compound	case	method	relative energy E_rel of the second-lowest vs. the lowest electronic configuration found at 0.6 Å [eV]	relative energy E_rel of the second-lowest vs. the lowest electronic configuration found at 0.7 Å [eV]	relative energy E_rel of the second-lowest vs. the lowest electronic configuration found at 0.8 Å [eV]	relative energy E_rel of the second-lowest vs. the lowest electronic configuration found at 1 Å [eV]	relative energy E_rel of the second-lowest vs. the lowest electronic configuration found at 1.1 Å [eV]	relative energy E_rel of the second-lowest vs. the lowest electronic configuration found at 1.2 Å [eV]
an isolated pair of neutral K and Sc atoms	lowest electronic state found	scalar-relativistic r²SCAN	0.67	0.94	0.69	0.60	0.01	0.17